* clean W(110), reaction benzotriazole → C6H5N3* (with its ring open), surface cell area 1.13 nm²: r2SCAN+rVV10 N-N distance at the transition state, for a bond that the reaction breaks 1.84 Å, lower bound on the magnitude of the imaginary vibrational frequency at the transition state 451 1/cm, zero-point correction to the TS energy referenced to the separated reactants -0.18 eV
* α-cristobalite SiO2(101) with 4.9 single silanols per nm², surface O atom (bonded to Si, and to Si of the adsorbate; 0.4 Å below the adsorbate-free surface's top heavy atom) beside the adsorbed product of the step O-SiCl3* + NH3 → O-SiCl2(NH2)* + HCl (earlier: SiCl4 binds at O-H and loses Cl as HCl), coverage 0.61 per nm²: r2SCAN on r2SCAN+rVV10 geometries (remark: the product may have lower forms) ground-state partial charge on O from Bader analysis -1.63 e, Bader charge on core-ionised O, counting the hole's positive charge -0.91 e
* boron-doped wurtzite Al0.75Sc0.25N (8.33% of cation sites), (0001) film, εxx = εyy = +2%, single SQS cell (Al32Sc12B4N48): GGA-PBEsol (remark: the same calculation in HSE06 missed its lab check) calculated band gap Eg (counting any defect levels) 2.0 eV
* CdSe (space group P63mc), slip by 1/3[-1-123] on (11-22), between atomic planes 1.39 Å apart: HSE06 on r2SCAN geometries (remark: not checked against measurements) unstable stacking fault energy γ_usf with relaxation only normal to the slip plane 832 mJ/m²
* clean Ru(0001), Mo atom (bonded to 5 Cl, and to 3 Ru of the surface) of intact adsorbed MoCl5, coverage = 0.99/nm2: r2SCAN on r2SCAN+rVV10 geometries ground-state partial charge on Mo from Bader analysis 1.48 e, Bader charge on core-ionised Mo, counting the hole's positive charge 1.04 e, ground-state spin moment on the molybdenum atom 1.15 μB, on-site spin magnetic moment μs of Mo (XPS final state, with core hole) 0.00 μB, Bader electrons gained by the adsorbate upon core-hole creation (overestimates the charge transfer) 1.24
* (Li, Si)-codoped w-GaN with Li on 2.08% and Si on 4.17% of cation sites, zero stress, one Ga45Si2LiN48 special quasirandom structure (SQS), single-domain: DFT-LDA (remark: not checked against measurements) stiffness tensor element c11 361 GPa, stiffness tensor element c12 135 GPa, stiffness tensor element c13 99 GPa, stiffness tensor element c33 401 GPa, stiffness tensor element c44 95 GPa
* aqueous [TaOF4(OH)]²⁻, octahedral, singlet: ωB97M-V/SMD//B3LYP-D4 with no outer waters ε_HOMO -10.446 eV, LUMO energy (may be a diffuse state) 1.059 eV, gas-to-solution transfer energy (continuum solvent model) -862.9 kJ mol⁻¹, μ (center-of-mass origin) 2.88 D
* interstitial H in amorphous InGaZnO4 of low density (4.75 g/cm³), 168-atom sample no. 5, Fermi level at the conduction band minimum, against ½H2: HISS (remark: a learned potential made the glass; not checked against measurements) lowest defect formation energy over all sites, charge state +1 -0.56 eV, E_form at the most stable site (q = -1, hydride only for q = -1) -0.30 eV, formation energy of the charge -1 defect at its most stable site as an OH group with two electrons trapped alongside -0.42 eV
* Si(100)-(2×1):H with one H on each dimer atom, etch step (*Si)2(*SiH)SiF + HF(g) → (*Si)2SiF2 + *SiH2 (HF breaking the Si-Si dimer bond; biaxially strained by -2%), 1.14 nm² supercell: transition-state theory on ωB97M-V//r2SCAN+rVV10 with a CCSD(T) cluster correction (remark: r2SCAN+rVV10 missed its lab check on barriers) lg(r/s⁻¹) per free surface site at 25 °C, starting from the gas at a pressure of 1 Torr -19.9, lg(r/s⁻¹) per free surface site at 250 °C, starting from the gas at a pressure of 1 Torr -10.0, lg(r/s⁻¹) per free surface site at 600 °C, starting from the gas at a pressure of 1 Torr -4.6, log10 of the unimolecular rate constant in s⁻¹ at 25 °C, adsorbed state to transition state -15.5, log10 of the unimolecular rate constant in s⁻¹ at 250 °C, adsorbed state to transition state -3.5, log10 of the unimolecular rate constant in s⁻¹ at 600 °C, adsorbed state to transition state 2.9
* N dangling bond (back-bonded to two Si) near the SiO2/Si3N4 interface, 4.9 Å into the amorphous Si3N4 from interface 1, total charge 0, reaction: N-H → bare N + H on a nearby anion: RPBE (remark: one path at one site in one model; not checked against measurements) forward energy barrier 1.95 eV, reverse reaction barrier 0.32 eV, EFS − EIS 1.62 eV
* monoclinic HfO2 (space group P21/c), Ni on Hf's site, net spin 2 μB at charge 0 and 1 μB at charge -1: DD-r2SCAN (remark: the spin is unsure) mass-weighted lattice relaxation ΔQ between the 0 and -1 charge states 3.50 amu^½ Å, largest atomic displacement between the 0 and -1 charge states 0.18 Å
* LaCuGe2 (space group Cmcm), at the r2SCAN equilibrium geometry, lattice constants ordered c < a < b: HSE06 + Boltzmann transport with a constant mean free path (remark: the same calculation in r2SCAN missed its lab check; the mean Hall coefficient's sign depends on the scattering that is assumed; so anisotropic that a polycrystal's value can lie far from the mean) apparent carrier conc. n_Hall at 295 K (from magnitude of avg. RH) 8.42 ×10²² cm⁻³, Hall mobility per nm of mean free path at 295 K 0.285 cm²/Vs
* monoclinic ZrO2, La atom occupying a Zr lattice site (LaZr), charge +1, spin 1, about C1 symmetry, nucleus: O with 3 Zr at 2.09 to 2.28 Å and 1 O at 2.29 Å, 2.29 Å from the atom with the most spin: HSE (remark: a lower, rearranged state exists) ¹⁷O A_iso -28.2 MHz, anisotropic ¹⁷O hyperfine coupling constant b (A∥ = a + 2b) -35.2 MHz, quadrupolar coupling constant χ of oxygen-17 -7.38 MHz, ηQ 0.21, Voronoi atomic spin population ρ 0.443 electrons, local s-channel spin population (PAW-sphere projection) 0.010 electrons
* wurtzite GaN (space group P63mc), interstitial H atom (H_i), 1E20 defects/cc, defect charge -1, free-carrier scattering off: PBEsol (partly with r2SCAN force constants) + T-matrix and Boltzmann transport (remark: the same calculation in r2SCAN missed its lab check on dopants that give free carriers; the defect's scattering is probably a little low) average rate of phonon scattering by defects at 1 THz from bond-stiffness changes alone 0.069 ns⁻¹, average rate of phonon scattering by defects at 1.5 THz from bond-stiffness changes alone 0.35 ns⁻¹, average rate of phonon scattering by defects at 2 THz from bond-stiffness changes alone 1.1 ns⁻¹, average rate of phonon scattering by defects at 3 THz from bond-stiffness changes alone 8.8 ns⁻¹, average rate of phonon scattering by defects at 4 THz from bond-stiffness changes alone 52 ns⁻¹, average rate of phonon scattering by defects at 6 THz from bond-stiffness changes alone 25 ns⁻¹
* ordered Hf0.5Zr0.5O2 (space group Pc), defect pair of a N atom occupying an O lattice site and the O vacancy (NO–VO), polar orthorhombic phase, Hf and Zr in alternate (001) planes, charge +1, on the O site with 2 Hf at 2.04 to 2.13 Å and 1 Zr at 2.17 Å and the O site with 2 Hf at 2.13 to 2.25 Å and 2 Zr at 2.13 to 2.26 Å, atom: N with 2 Hf at 2.06 to 2.26 Å, 2 Zr at 2.13 to 2.23 Å and 3 O at 2.59 to 2.67 Å, part of the defect: PBEsol ΔSCF on r2SCAN geometries (remark: such values missed their lab check) N 1s BE shift referenced to the nitrogen-on-oxygen defect with charge -1 0.64 eV
* α-In2Se3-type In2S3 monolayer, at +2% biaxial strain, uniform polarization reversal at fixed lattice, at the transition state: r2SCAN+rVV10 (remark: not checked against measurements) shortest In–S bond length for 4-coordinate In 2.42 Å, max. In-S distance (In CN = 4) 2.55 Å, shortest In–S bond length for 6-coordinate In 2.52 Å, max. In-S distance (In CN = 6) 3.07 Å
* RuSi (space group Pm-3m), oxygen displaced off-center from the ruthenium lattice site: r2SCAN + defect scattering theory (remark: not checked against measurements; may not be converged with the cell's size) Δρ0/c in the dilute limit 11.2 μΩ cm per at.%
* non-crystalline HfO2 layer over a non-crystalline InGaZnO4 underlayer, O atom (bonded to 1 H at 0.97 Å, 1 Ga at 2.04 Å and 1 Hf at 2.27 Å; bonded to the added H; 0.4 Å into the amorphous InGaZnO4 from the interface) at interstitial H (charge +1; 0.5 Å into the amorphous HfO2 from the interface) in a stack: HSE06 ΔSCF (remark: atoms' shifts narrowly missed their lab check; one small model of the interface) O 1s core-level shift with respect to the mean binding energy in the interior of a-InGaZnO4 without the defect 1.85 eV
* C-doped InP (F-43m, 3.1×10²⁰ cm⁻³, 1.56% of P sites substituted), periodically repeated neutral impurity, at the pure host's r2SCAN+rVV10 lattice constants, SOC not included: TASK on r2SCAN geometries (remark: not checked against measurements) εv − εF 0.113 eV, EC − EF 1.865 eV
* aniline adsorbed on bare C54-TiSi2(001), molecular adsorbate, areal density 0.64 nm⁻²: r2SCAN+rVV10 (remark: not checked against measurements; the thin slab distorts; the surface is metastable, as it has a lower form; a bond of the surface opens) adsorption energy, negative when adsorption is favourable -1.75 eV
* wurtzite ZnO with Mg on 25% of the cation sites, with the dopants filling whole columns along c, stress-free, Zn36Mg12O48 cell, lowest unconstrained path found for polarization reversal in 48 formula units: GGA-PBEsol (remark: not checked against measurements) energy barrier to polarisation reversal, ΔEb 55.3 meV per formula unit
* bare Ag(111), ordered monolayer of the phosphonic acid C12H27O3P (R-PO(OH)2 → RPO3H* + ½ H2, R = dodecyl): BEEF-vdW on rev-vdW-DF2 geometries (remark: not checked against measurements; a small difference, which magnifies errors) ΔE_rxn per additional molecule for a coverage change from 3.47 to 3.97 nm⁻² (exothermic if negative) -0.5 eV, ΔE_rxn per additional molecule for a coverage change from 3.97 to 4.63 nm⁻² (exothermic if negative) -1.0 eV
* Ge(100)-(2×1):Cl with one Cl on each dimer atom, etch step (*Ge)GeCl3 + *Ge-Cl → *Ge-*Ge + GeCl4(g), where the two that stay were already bonded before the step (GeCl4 leaving, with a neighbour's Cl; once the site has reacted with 2 HCl), 1.28 nm² supercell: HSE06-D3(BJ)//r2SCAN+rVV10 with a ωB97M-V cluster correction (remark: r2SCAN+rVV10 missed its lab check on desorption; includes the strain of a crowded layer) ΔE_rxn (to separated products) 1.27 eV, product desorption energy 0.45 eV
* aqueous [Ru(C2O4)(H2O)4]⁺, octahedral, doublet, ligand bound by 2 carboxyl O; ligand, in any protonation state: oxalate: ωB97M-V/SMD//B3LYP-D4 with no outer waters min. Wiberg BO for Ru–O(carboxyl) 0.47, highest Ru–O(carboxyl) Wiberg bond order 0.49, smallest WBI between Ru and a coordinated water molecule 0.30, WBI_max(Ru–OH₂) 0.39